Simulation summary

| Crystal | Symmetry | Method | Reflectance (450 nm) [%] | Reflectance (550 nm) [%] | Reflectance (633 nm) [%] | Reflectance (650 nm) [%] |
|---|---|---|---|---|---|---|
| Zr6Bi2P | P-62m, #189 | DFT-r2SCAN | 39 | 54 | 58 | 58 |
| NiRhSe4 | P2/m, #10 | r2SCAN+rVV10 | 50 | 56 | 58 | 58 |